Relaxed structures from a DFT study of Ce on Ga's site in GaAlAs2 (P-4m2)

They can include metastable forms and reference structures, such as a clean host or a free molecule. Learned potentials proposed many of the starting structures, and made any amorphous part.

A periodic cell (Al12As24CeGa11, net moment 1 μB), relaxed in HSE06 with forces of up to 0.14 eV/Å left:
48
Lattice="-4.0142 -8.0284 -5.6691 4.0142 -8.0284 5.6691 -8.0284 4.0142 5.6691" pbc="T T T"
Ce -4.054 -8.061 -5.534
Al -1.955 -10.126 -2.759
Al -6.071 -5.986 -2.771
Al -1.958 -5.965 -2.756
As -1.999 -8.042 -1.467
As -2.003 -12.138 -1.398
As -6.016 -8.054 -1.447
As -6.026 -4.001 -1.367
As -1.983 -3.973 -1.372
Ga -3.994 -8.041 -0.042
Ga -8.015 -4.021 0.024
Ga -4.001 -4.034 0.016
As -0.045 -10.052 1.353
As -3.993 -10.039 1.361
As -8.041 -6.06 1.41
As -4.024 -6.054 1.404
As -0.046 -6.069 1.359
As -8.045 -2.013 1.431
As -4.009 -2.025 1.421
As 0.011 -13.76 1.673
As 0.008 -2.354 1.684
Al -5.989 -10.05 2.764
Al -2.02 -10.07 2.819
Al 1.94 -10.1 2.762
Al -6.029 -6.057 2.82
Al -2.024 -6.057 2.823
Al 1.949 -6.032 2.755
Al -6.022 -2.031 2.826
Al -2.057 -2.103 2.912
As 1.786 -8.068 4.032
As -5.837 -12.074 4.077
As -6.047 -8.075 4.217
As -2.075 -8.067 4.225
As -6.029 -4.048 4.224
As -6.016 -0.021 4.23
As -2.068 -4.098 4.298
Ga -0.06 -8.082 5.609
Ga -8.036 -4.043 5.643
Ga -4.057 -8.057 5.654
Ga -8.04 -8.031 5.65
Ga -4.06 -4.079 5.701
Ga -0.016 -4.053 5.663
Ga -8.013 -0.057 5.662
Ga -4.011 -0.038 5.655
As 0.029 -6.093 7.036
As -4.035 -6.082 7.106
As -4.027 -2.042 7.078
Al -1.967 -6.077 8.443

A periodic cell (Al12As24CeGa11, charge -1, net moment 2 μB), relaxed in HSE06:
48
Lattice="-4.0142 -8.0284 -5.6691 4.0142 -8.0284 5.6691 -8.0284 4.0142 5.6691" pbc="T T T"
Al -1.967 -10.08 -2.764
Al -6.037 -5.993 -2.78
Al -1.948 -5.943 -2.748
As -1.995 -8.012 -1.46
As -1.996 -12.108 -1.412
As -6.003 -8.028 -1.427
As -5.989 -3.982 -1.386
As -1.951 -3.941 -1.375
Ga -7.989 -8.039 0.028
Ga -3.982 -8.003 -0.026
Ga -0.019 -8.021 -0.012
Ga -7.968 -3.993 0.031
Ga -3.975 -4.01 0.013
As -0.046 -10.027 1.34
As -3.981 -10.011 1.353
As -8.036 -6.018 1.426
As -4.022 -6.02 1.414
As -0.055 -6.022 1.351
As -8.031 -1.99 1.439
As -4.004 -2.018 1.437
As 0.021 -2.213 1.623
As 0.034 -13.767 1.662
Al 1.941 -10.088 2.745
Al 1.932 -6.003 2.749
Al -5.964 -10.017 2.768
Al -2.009 -10.035 2.822
Al -6.027 -6.03 2.832
Al -2.021 -6.036 2.831
Al -6.013 -2.001 2.846
Al -2.017 -2.041 2.894
As 1.677 -8.052 3.975
As -5.753 -12.048 4.056
As -6.033 -8.046 4.226
As -2.069 -8.041 4.237
As -6.034 -4.02 4.241
As -2.054 -4.055 4.276
As -5.982 0.004 4.253
Ce 3.946 -7.97 5.636
Ga -0.07 -8.071 5.65
Ga -8.029 -8.012 5.661
Ga -4.042 -8.03 5.673
Ga -4.046 -4.049 5.696
Ga -0.008 -4.029 5.66
Ga -7.979 0.007 5.684
As 0.042 -6.062 7.04
As -4.016 -6.042 7.109
As -4.022 -2.034 7.101
Al -1.943 -6.063 8.456

A periodic cell (Al12As24CeGa11, charge -3, net moment 2 μB), relaxed in HSE06:
48
Lattice="-4.0142 -8.0284 -5.6691 4.0142 -8.0284 5.6691 -8.0284 4.0142 5.6691" pbc="T T T"
Al -2.026 -10.064 -2.815
Al -5.995 -5.952 -2.83
Al -2.032 -5.973 -2.813
As -2.042 -12.104 -1.466
As -6.006 -8.023 -1.467
As -2.003 -8.016 -1.458
As -5.932 -3.962 -1.391
As -1.979 -3.932 -1.442
Ga -0.074 -12.151 -0.019
Ga -7.977 -8.029 0.004
Ga -4.003 -8.017 -0.025
Ga -0.046 -8.046 0.044
Ga -3.956 -4.006 0.022
Ga 0.003 -3.916 0.008
Ga -7.881 -3.978 0.067
As -0.116 -10.129 1.317
As -0.081 -5.957 1.318
As -3.977 -10.021 1.374
As -8.011 -6.024 1.447
As -3.996 -6.025 1.425
As 0.009 -14.07 1.456
As -8.039 -1.962 1.459
As 0.024 -1.974 1.452
As -4.046 -2.134 1.56
Al 1.883 -10.053 2.709
Al -5.942 -10.029 2.828
Al -1.967 -2.069 2.849
Al -2.019 -9.938 2.895
Al -2.003 -6.135 2.896
Al -6.004 -6.031 2.858
Al -6.054 -2.016 2.9
As 1.067 -8.025 3.701
As -5.737 -12 4.212
As -6.058 -8.035 4.262
As -2.017 -4.073 4.266
As -6.054 -4.032 4.294
As -5.994 0.022 4.266
As -1.898 -8.036 4.41
Ga -3.993 -8.015 5.613
Ga -4.012 -4.036 5.7
Ga -0.008 -4.037 5.672
Ga 0.984 -8.103 6.312
As -4.024 -6.024 7.142
As 0.006 -5.987 7.129
As -3.991 -2.011 7.111
Al -6.101 -1.984 8.377
Al -1.958 -5.98 8.533
Ce -4.455 -4.008 10.679

A periodic cell (Al12As24CeGa11, charge -2, net moment 1 μB), relaxed in HSE06 with forces of up to 0.11 eV/Å left:
48
Lattice="-4.0142 -8.0284 -5.6691 4.0142 -8.0284 5.6691 -8.0284 4.0142 5.6691" pbc="T T T"
Al -2.023 -10.071 -2.849
Al -2.014 -5.964 -2.827
Al -6.033 -5.947 -2.809
As -2.054 -12.119 -1.487
As -6.015 -8.034 -1.468
As -2.016 -8.023 -1.475
As -1.998 -3.927 -1.455
As -5.943 -3.959 -1.39
Ga -0.069 -12.064 -0.048
Ga -7.975 -8.028 0.014
Ga -4.012 -8.017 -0.029
Ga -0.043 -8.044 0.001
Ga -3.969 -4.014 0.017
Ga -7.877 -3.977 0.073
As -0.122 -10.085 1.333
As -0.113 -5.984 1.316
As -3.963 -10.027 1.36
As -8.008 -6.022 1.445
As -3.997 -6.028 1.417
As -0.01 -13.926 1.502
As -4.057 -2.139 1.546
As -0.006 -2.073 1.457
As -8.033 -1.962 1.455
Al 1.9 -10.027 2.693
Al -5.92 -10.034 2.81
Al -2.032 -9.932 2.907
Al -2.028 -6.138 2.904
Al -5.998 -6.032 2.851
Al -2.001 -2.084 2.855
Al -6.052 -2.021 2.896
As 1.157 -8.026 3.766
As -5.722 -12.014 4.2
As -6.047 -8.045 4.25
As -2.035 -4.079 4.269
As -6.037 -4.035 4.292
As -5.986 0.019 4.261
As -1.881 -8.034 4.414
Ce 3.648 -7.96 5.193
Ga -3.977 -8.027 5.604
Ga -8.034 0.037 5.636
Ga -4.013 -4.044 5.715
Ga -0.022 -4.04 5.657
Ga 0.981 -8.102 6.345
As -4.014 -6.046 7.131
As 0.001 -5.981 7.115
As -3.99 -2.017 7.122
Al -6.128 -2.015 8.341
Al -1.953 -5.99 8.516

A periodic cell (Al12As24CeGa11, charge +1), relaxed in DD-RSH-CAM with forces of up to 0.10 eV/Å left:
48
Lattice="-4.0142 -8.0284 -5.6691 4.0142 -8.0284 5.6691 -8.0284 4.0142 5.6691" pbc="T T T"
Al -2.041 -10.126 -2.761
Al -6.135 -5.994 -2.76
Al -2.02 -5.893 -2.768
As -2.029 -8.001 -1.506
As -1.988 -12.098 -1.372
As -6.054 -8.028 -1.42
As -5.998 -3.973 -1.419
As -1.999 -3.95 -1.343
Ga -4.013 -7.995 -0.05
Ga -7.998 -3.991 -0.073
Ga 0.02 -4.148 0.027
Ga -4.019 -4.015 0.051
Ce -11.296 -4.015 0.498
As -3.958 -9.99 1.354
As -8.135 -6.007 1.378
As -4.036 -6.036 1.429
As -8.131 -1.99 1.371
As -4.06 -1.996 1.428
As 0.057 -9.954 1.472
As 0.036 -6.106 1.494
As -0.092 -13.754 1.593
As -0.123 -2.285 1.597
Al -5.989 -9.94 2.686
Al -1.992 -10.003 2.816
Al -6.079 -5.999 2.79
Al -2.02 -6.045 2.842
Al -6.092 -2.019 2.794
Al -2.146 -2.057 2.938
As -5.843 -12.043 3.9
As -6.023 -8.013 4.19
As -6.049 -4.012 4.204
As -6.064 -0.015 4.205
As -1.932 -8.037 4.25
As -2.053 -4.07 4.286
As 2.331 -8.045 4.443
Ga 0.15 -8.059 5.621
Ga -3.997 -8.016 5.607
Ga -8.035 -4.006 5.647
Ga -4.071 -0.01 5.642
Ga -7.99 -7.894 5.666
Ga -4.059 -4.04 5.672
Ga -0.019 -4.012 5.674
As 0.023 -6.059 7.028
As -4.051 -6.05 7.07
As -4.041 -2.009 7.064
Al -1.995 -6.121 8.367
Al -5.954 -5.948 8.593
Al -5.953 -2.1 8.595

A periodic cell (Al12As24CeGa11, charge +1, net moment 2 μB), relaxed in DD-RSH-CAM with forces of up to 0.12 eV/Å left:
48
Lattice="-4.0142 -8.0284 -5.6691 4.0142 -8.0284 5.6691 -8.0284 4.0142 5.6691" pbc="T T T"
Ce -3.74 -8.071 -4.995
Al -6.114 -5.949 -2.79
As -6.001 -8.023 -1.484
As -2.016 -8.019 -1.526
As -1.975 -12.128 -1.364
As -6.041 -3.956 -1.397
As -1.976 -3.932 -1.353
Ga -3.995 -8.022 -0.055
Ga -8.072 -3.977 -0.044
Ga -4.016 -4.012 0.011
As -3.985 -10.009 1.367
As 0.029 -9.962 1.425
As 0.029 -6.111 1.435
As -8.044 -6.019 1.37
As -4.006 -6.032 1.384
As -8.056 -1.977 1.398
As -4.028 -1.993 1.393
As 0.003 -13.505 1.734
As -0.007 -2.613 1.796
Al -5.994 -10.003 2.75
Al -2.003 -10.02 2.802
Al -6.02 -6.004 2.774
Al -2.011 -6.038 2.806
Al -6.032 -2.004 2.786
Al -9.929 -6.138 2.922
Al -2.124 -2.077 2.902
Al -9.95 -1.876 2.915
As -5.992 -12.014 4.1
As -5.987 -8.008 4.169
As -1.999 -8.03 4.217
As -6.019 -4.008 4.182
As -5.999 0.003 4.18
As 2.124 -8.036 4.328
As -2.05 -4.082 4.282
Ga -4.007 -8.009 5.634
Ga 0.034 -8.027 5.602
Ga -7.96 -7.902 5.597
Ga -8.011 -4.018 5.606
Ga -7.967 -0.136 5.609
Ga -4.016 -0.012 5.629
Ga -4.059 -4.038 5.683
Ga -0.014 -4.013 5.671
As -4.032 -6.041 7.086
As -0.003 -6.039 7.053
As -4.014 -2.004 7.058
Al -2.001 -6.018 8.445
Al -5.993 -5.966 8.532
Al -5.978 -2.072 8.527

A periodic cell (Al12As24CeGa11, net moment 1 μB), relaxed in DD-RSH-CAM:
48
Lattice="-4.0142 -8.0284 -5.6691 4.0142 -8.0284 5.6691 -8.0284 4.0142 5.6691" pbc="T T T"
Ce -4.047 -8.055 -5.513
Al -1.956 -10.125 -2.763
Al -6.075 -5.988 -2.769
Al -1.956 -5.965 -2.754
As -6.015 -8.056 -1.452
As -2 -8.044 -1.475
As -2.005 -12.136 -1.405
As -6.028 -3.998 -1.375
As -1.989 -3.971 -1.377
Ga -3.993 -8.041 -0.042
Ga -8.018 -4.022 0.023
Ga -4.005 -4.037 0.018
As -3.996 -10.042 1.365
As -0.045 -10.047 1.362
As -8.04 -6.059 1.416
As -4.024 -6.057 1.412
As -0.044 -6.075 1.37
As -8.045 -2.014 1.436
As -4.013 -2.026 1.424
As 0.01 -13.735 1.686
As 0.002 -2.375 1.69
Al -2.023 -10.069 2.817
Al 1.944 -10.099 2.762
Al -5.991 -10.047 2.763
Al -6.029 -6.055 2.82
Al -2.024 -6.056 2.824
Al 1.954 -6.033 2.758
Al -6.023 -2.033 2.825
Al -2.063 -2.103 2.911
As 1.794 -8.069 4.034
As -5.836 -12.076 4.064
As -6.043 -8.072 4.211
As -2.068 -8.067 4.218
As -6.03 -4.047 4.218
As -6.013 -0.023 4.223
As -2.069 -4.098 4.292
Ga -0.055 -8.08 5.612
Ga -8.039 -8.021 5.643
Ga -8.037 -4.043 5.64
Ga -4.052 -8.059 5.651
Ga -4.062 -4.078 5.7
Ga -0.018 -4.053 5.661
Ga -8.013 -0.07 5.655
Ga -4.01 -0.036 5.655
As 0.028 -6.089 7.043
As -4.036 -6.083 7.106
As -4.027 -2.041 7.081
Al -1.97 -6.082 8.439

A periodic cell (Al12As24CeGa11, charge -1, net moment 2 μB), relaxed in DD-RSH-CAM:
48
Lattice="-4.0142 -8.0284 -5.6691 4.0142 -8.0284 5.6691 -8.0284 4.0142 5.6691" pbc="T T T"
Al -1.963 -10.081 -2.757
Al -6.044 -5.989 -2.772
Al -1.946 -5.941 -2.743
As -1.993 -8.011 -1.466
As -1.995 -12.11 -1.413
As -6.003 -8.028 -1.432
As -5.997 -3.978 -1.387
As -1.954 -3.937 -1.375
Ga -0.002 -12.041 -0.004
Ga -7.992 -8.037 0.023
Ga -3.98 -8.002 -0.029
Ga -0.018 -8.02 -0.013
Ga -7.976 -3.993 0.036
Ga -3.979 -4.01 0.013
As -0.046 -10.03 1.343
As -3.981 -10.009 1.357
As -8.037 -6.022 1.433
As -4.023 -6.022 1.419
As -0.055 -6.017 1.354
As -8.032 -1.987 1.444
As -4.002 -2.017 1.443
As 0.021 -2.198 1.636
As 0.03 -13.785 1.674
Al 1.941 -10.091 2.746
Al 1.934 -5.997 2.747
Al -5.966 -10.011 2.767
Al -2.009 -10.035 2.821
Al -6.027 -6.03 2.835
Al -2.021 -6.036 2.831
Al -6.013 -2.001 2.846
Al -2.02 -2.044 2.901
As -5.745 -12.051 4.035
As 1.684 -8.05 3.966
As -6.036 -8.046 4.223
As -2.067 -8.041 4.23
As -6.033 -4.019 4.234
As -5.986 0.003 4.247
As -2.056 -4.059 4.275
Ga -0.066 -8.072 5.647
Ce 3.964 -7.972 5.617
Ga -4.042 -8.029 5.669
Ga -4.049 -4.051 5.698
Ga -0.008 -4.028 5.661
Ga -7.981 0.021 5.687
As 0.045 -6.064 7.042
As -4.017 -6.045 7.115
As -4.021 -2.031 7.101
Al -1.943 -6.07 8.451

A periodic cell (Al12As24CeGa11, charge -3, net moment 2 μB), relaxed in DD-RSH-CAM:
48
Lattice="-4.0142 -8.0284 -5.6691 4.0142 -8.0284 5.6691 -8.0284 4.0142 5.6691" pbc="T T T"
Al -2.024 -10.067 -2.817
Al -5.994 -5.953 -2.833
Al -2.032 -5.972 -2.809
As -2.039 -12.109 -1.474
As -6.009 -8.024 -1.476
As -1.999 -8.019 -1.464
As -5.927 -3.964 -1.398
As -1.977 -3.925 -1.45
Ga -0.071 -12.165 -0.014
Ga -7.974 -8.03 0.008
Ga -4.003 -8.017 -0.029
Ga -0.046 -8.048 0.048
Ga -3.951 -4.009 0.022
Ga 0.003 -3.9 0.01
Ga -7.872 -3.977 0.074
As -0.123 -10.136 1.321
As -0.092 -5.949 1.314
As -3.972 -10.021 1.379
As -3.994 -6.029 1.433
As 0.028 -1.946 1.449
As 0.011 -14.095 1.455
As -8.009 -6.026 1.453
As -8.039 -1.96 1.469
As -4.051 -2.139 1.568
Al 1.88 -10.051 2.703
Al -5.934 -10.033 2.833
Al -1.963 -2.069 2.844
Al -2.018 -9.937 2.903
Al -2.001 -6.137 2.9
Al -6.003 -6.031 2.861
Al -6.057 -2.014 2.907
As 1.047 -8.018 3.68
As -5.738 -12 4.226
As -6.053 -8.037 4.261
As -2.014 -4.073 4.258
As -6.054 -4.033 4.294
As -5.992 0.023 4.267
As -1.884 -8.035 4.42
Ga -3.989 -8.014 5.621
Ga -4.009 -4.035 5.701
Ga -0.004 -4.038 5.671
Ga 0.951 -8.108 6.296
As 0.001 -5.988 7.134
As -3.986 -2.013 7.121
As -4.021 -6.021 7.151
Al -6.11 -1.978 8.359
Al -1.96 -5.977 8.542
Ce -4.467 -4.005 10.655

A periodic cell (Al12As24CeGa11, charge -2, net moment 1 μB), relaxed in DD-RSH-CAM with forces of up to 0.13 eV/Å left:
48
Lattice="-4.0142 -8.0284 -5.6691 4.0142 -8.0284 5.6691 -8.0284 4.0142 5.6691" pbc="T T T"
Al -2.031 -10.068 -2.853
Al -2.018 -5.966 -2.831
Al -6.035 -5.946 -2.813
As -2.05 -12.116 -1.493
As -6.012 -8.034 -1.481
As -2.018 -8.022 -1.482
As -1.993 -3.929 -1.461
As -5.943 -3.958 -1.396
Ga -0.068 -12.073 -0.044
Ga -7.97 -8.029 0.013
Ga -4.011 -8.019 -0.029
Ga -0.044 -8.042 0.003
Ga -3.966 -4.015 0.013
Ga -7.867 -3.979 0.085
As -0.122 -10.085 1.338
As -0.113 -5.982 1.325
As -3.96 -10.029 1.369
As -3.994 -6.027 1.422
As -0.01 -2.045 1.446
As -0.014 -13.951 1.496
As -8.01 -6.028 1.455
As -8.036 -1.955 1.458
As -4.065 -2.147 1.556
Al 1.902 -10.026 2.699
Al -5.922 -10.034 2.811
Al -2.028 -9.928 2.912
Al -2.027 -6.145 2.91
Al -5.995 -6.032 2.852
Al -1.998 -2.086 2.852
Al -6.06 -2.019 2.901
As 1.149 -8.025 3.769
As -5.703 -12.013 4.198
As -6.048 -8.045 4.247
As -2.04 -4.082 4.262
As -6.037 -4.036 4.288
As -5.987 0.02 4.261
As -1.867 -8.036 4.425
Ga -3.976 -8.022 5.604
Ga -8.033 0.046 5.641
Ga -4.013 -4.047 5.716
Ga -0.022 -4.036 5.651
Ga 0.955 -8.105 6.347
As -4.014 -6.048 7.139
As -0.007 -5.975 7.119
As -3.99 -2.017 7.125
Al -6.124 -2.016 8.346
Al -1.959 -5.991 8.523
Ce -4.366 -3.942 10.819

A periodic cell (Al12As24CeGa11, charge +1), relaxed in DD-RSH-CAM with forces of up to 0.11 eV/Å left:
48
Lattice="-4.0142 -8.0284 -5.6691 4.0142 -8.0284 5.6691 -8.0284 4.0142 5.6691" pbc="T T T"
Ce -3.743 -8.166 -5.106
Al -6.082 -5.95 -2.795
As -5.999 -8.011 -1.463
As -2.015 -8.007 -1.513
As -1.986 -12.124 -1.368
As -6.015 -3.959 -1.4
As -1.987 -3.944 -1.374
Ga -4.027 -12.035 0.013
Ga -3.988 -8.013 -0.045
Ga -8.032 -3.966 -0.037
Ga -4.006 -4.003 0.017
As -3.982 -9.998 1.376
As 0.019 -9.974 1.414
As 0.016 -6.105 1.434
As -8.045 -6.006 1.38
As -4.009 -6.02 1.395
As -8.054 -1.966 1.397
As -4.029 -1.986 1.404
As -0.003 -13.643 1.639
As -0.024 -2.649 1.837
Al -5.995 -9.98 2.754
Al -1.997 -10.014 2.81
Al -6.02 -5.993 2.793
Al -2.014 -6.033 2.819
Al -6.039 -1.989 2.798
Al -9.937 -6.116 2.929
Al -2.135 -2.064 2.928
Al -9.985 -1.891 2.884
As -5.923 -12.003 4.072
As -6.001 -7.999 4.186
As -1.994 -8.028 4.229
As -6.016 -3.994 4.198
As -6.001 0.022 4.196
As 2.106 -8.042 4.286
As -2.055 -4.077 4.297
Ga -4.009 -7.999 5.633
Ga 0.046 -8.027 5.604
Ga -7.977 -7.916 5.62
Ga -8.018 -4.021 5.61
Ga -7.989 -0.134 5.604
Ga -4.014 0.002 5.64
Ga -4.062 -4.031 5.701
As -4.028 -6.038 7.099
As 0.018 -6.043 7.05
As -4.018 -1.991 7.068
Al -1.982 -6.011 8.437
Al -6.011 -5.977 8.513
Al -5.989 -2.061 8.518

A periodic cell (Al12As24CeGa11, atomic moments summing to 0.9 μB), relaxed in r2SCAN:
48
Lattice="-4.0142 -8.0284 -5.6691 4.0142 -8.0284 5.6691 -8.0284 4.0142 5.6691" pbc="T T T"
Ce -3.977 -7.994 -5.574
Al -6.057 -5.941 -2.771
As -1.979 -7.986 -1.461
As -1.985 -12.072 -1.398
As -6.013 -8 -1.437
As -6.003 -3.947 -1.376
As -1.966 -3.921 -1.371
Ga -4.013 -12.022 -0.007
Ga -8.017 -8.004 -0.005
Ga -3.981 -7.98 -0.045
Ga -7.979 -3.967 0.025
Ga -3.987 -3.98 0.013
As -3.976 -9.977 1.355
As -0.022 -9.989 1.365
As -8.026 -5.999 1.419
As -4.008 -5.999 1.408
As -0.023 -6.015 1.377
As -8.033 -1.958 1.433
As -4.002 -1.973 1.421
As 0.021 -13.703 1.67
As 0.009 -2.281 1.669
Al -5.967 -9.982 2.758
Al -2.007 -10.011 2.818
Al -6.012 -5.996 2.826
Al -2.011 -5.999 2.831
Al -6.01 -1.976 2.831
Al -9.981 -6.05 2.905
Al -2.048 -2.038 2.91
Al -9.976 -1.898 2.914
As -5.765 -12.016 4.04
As 1.811 -8.016 4.057
As -6.03 -8.017 4.224
As -2.054 -8.012 4.23
As -6.015 -3.988 4.232
As -6.006 0.036 4.235
As -2.049 -4.033 4.296
Ga -0.041 -8.024 5.621
Ga -8.025 -7.967 5.656
Ga -4.038 -8.004 5.657
Ga -8.018 -3.983 5.654
Ga -4.038 -4.014 5.7
Ga -8 -0.006 5.671
As 0.043 -6.032 7.039
As -4.017 -6.023 7.1
As -4.009 -1.983 7.084
Al -6.061 -6.026 8.44
Al -1.951 -6.029 8.437
Al -6.054 -1.967 8.442
